Simulation summary

[r2SCAN meta-GGA] CoNi2 [P63/mmc]: largest atomic magnetic moment = 2.02 Bohr magnetons, magnetization = 1.24 T, abs((N_↑ − N_↓)/(N_↑ + N_↓)) at EF = 75 %, energy of the lowest non-ferromagnetic order relative to the ferromagnetic state = 16 meV per magnetic atom
[r²SCAN+U] YCuO2 [P21/m]: mass density = 4.88 g/cm^3, energy above the convex hull of competing phases = 69 meV/atom
[r²SCAN+rVV10] Cs2SiSb2 [C2/c]: volume = 41.1 Å^3/atom
[the study of doping limits (r²SCAN+rVV10, against HSE06's band edges)] Cs3Y6Sb2AsTe6 [P-31m]: p-type Fermi-level pinning energy above the valence-band maximum = 0.28 eV, n-type Fermi-level pinning position below the conduction band edge = -0.87 eV
[r²SCAN+rVV10] InGa2Te3 [C2/m], (20-1) surface: surface formation energy = 0.12 J m⁻²
[r²SCAN+rVV10] Sn5O8 [P21/c]: mass density = 6.52 g/cm^3, energy above the convex hull of competing phases = 16 meV/atom, E_coh = 4.87 eV atom⁻¹
[HSE06 hybrid DFT] Bi2Pd3S6 [P-3m1]: calculated bandgap = 0.95 eV
[r2SCAN meta-GGA] Sr3LaAl8 [Pmma]: mass density = 3.44 g/cm^3, energy above the convex hull of competing phases = 21 meV/atom, E_coh = 3.51 eV atom⁻¹, Fermi-level density of states = 0.29 per eV per atom
[r2SCAN meta-GGA] B2 LuIr [Pm-3m]: transport spin polarization (negative if minority spins dominate) = 0.00 %, minimum plasma energy ħω_p over all directions = 3.94 eV, maximum directional plasma frequency ωp,max = 3.94 eV, ρλ product = 19.9 10⁻¹⁶ Ω m², ρ × λ (best axis) = 19.9 10⁻¹⁶ Ω m², resistivity–mean free path product along the least favorable axis = 19.9 10⁻¹⁶ Ω m²
[HSE06 hybrid DFT] Y2GeS4 [Fd-3m]: calculated min. direct gap = 1.87 eV
[r2SCAN meta-GGA] YPdCu4 [F-43m], helium interstitial defect (He_i): net cell magnetic moment change ΔM for one added He atom = 0.00 Bohr magnetons
[GGA-PBEsol] Sr2Mo6O(OH)2S5 [P21/m]: modulus of rigidity (G) = 15 GPa, Young's modulus = 39 GPa